DFT results

Q: What does r2SCAN+U+rVV10 give for the lead chromium tin chloride PbCrSn₂Cl₈ (P1̄)?
A: The hole effective mass along the b axis is 2.5 m₀ and the m_h at 5° to [100] is 35 m₀.